DFT results

With rVV10, we obtain for C6H10N4O in P-1 (at 0.5 GPa) (remark: doubtful: two programs disagree under rVV10) a hole mass (harmonic mean over directions) of 5.769 m_e.
With r²SCAN+rVV10, we obtain for Zr₂PdLi₃Al₂ in P3m1 a volume of 17 Å³/atom.
With DFT-HSE06, we obtain for Hf₄GaS₈ in F-43m a formation energy of -1.5 eV/atom.
Calculations on In₃Al₂P₂Sb₃ in R3m (+2.4% uniaxial strain along [1-100]) with DFT-r2SCAN yield a volume of 29 Å³/atom.
With v2-sregTM, we obtain for Nb2SiC in P63/mmc a density of states within about 0.2 eV of the Fermi level of 0.350 states/eV per atom.
Calculations on CoNiAgCu in Pmm2 (+1% uniaxial strain along [001]) with DFT-HSE06 yield a density of states within about 0.2 eV of the Fermi level of 0.309 states/eV per atom, a spin polarisation near the Fermi level of -33.78 % and a largest spin moment on one atom of 2.185 μB.
Calculations on Ti₂FeAuCo₂Al₂ in P-4m2 with AM05 yield a density of states within about 0.4 eV of the Fermi level of 0.605 states/eV per atom and a largest spin moment on one atom of 0.938 μB.
Calculations on Nb₈Pd in Fmmm with DFT-PBEsol yield an elastic Debye temperature of 329.7 K.
With DFT-HSE06, we obtain for RbKCu₄Cl₄I₂ in Pm (+1.5% biaxial strain in the (100) plane) a longest distance from Cu to its first shell of neighbours of 2.787 Å and a strain normal to the (100) plane of -1.900 %.
Calculations on La₄SnPTe₂ in P2/m with SevenNet-0 (machine-learned potential) yield a formation energy of -1.4 eV/atom.
Calculations on ordered Ge₀.₅Si₀.₅O₂ in C2 with DFT-r2SCAN (remark: doubtful) yield a hole mass (harmonic mean over directions) of 3.695 m_e.
With DFT-r2SCAN, we obtain for Ba₂ZrPbO₆ in C2/m an electron effective mass of 0.37 m_e.